FeO2Cl (C2/m, #12) / DFT-r2SCAN / average distance from the Cl site to its 2 nearest neighbors: 2.106 Å
MgSbTe2Cl (C2/m, #12) / DFT-r2SCAN / average distance from the Cl site to its 2 nearest neighbors: 2.596 Å